Simulation summary

diffusion of the interstitial O along the Σ3 (111)[1-10] symmetric tilt grain boundary in fluorite NiSi2 by RPBE (remark: not checked against measurements) => defect segregation energy with respect to bulk NiSi2 (negative = bound) -1.70 eV